Simulation summary

Q: What does r²SCAN give for MnTe₈Ti [No. 89] (remark: doubtful)?
A: The energy of formation is -0.26 eV/atom.